PBEsol predicts that an NbOI$_{2}$-type monolayer of NbOClI (Cl above, I below) (coherent reversal path at constant lattice) (remark: not checked against measurements) has a polarization switching barrier of 4.82 meV per 8-atom cell. LDA predicts that monolayer NbOClBr (NbOI$_{2}$ type, ordered Cl/Br bridges, metals paired across the chlorine bridges) (coherent reversal path at constant lattice) (remark: not checked against measurements) has a polarization switching barrier of 0.51 meV per 8-atom cell.